DFT results

Calculations on a surface Ti atom (bonded to 5 O, and to N of the adsorbate; 1.6 Å below the adsorbate-free surface's top heavy atom) beside intact adsorbed trisilylamine on (001)-oriented anatase TiO<sub>2</sub> after surface hydroxylation (4.7 × 10¹⁴ terminal OH groups/cm²) (coverage = 0.78/nm2) with r²SCAN+rVV10 (remark: the real surface's full reconstruction is left out) yield a distance from Ti to its nearest bonded O neighbour of 1.78 angstrom, a longest Ti-O bond distance of 2.04 angstrom and a distance from surface Ti to the bonded N atom of the adsorbate of 2.26 angstrom.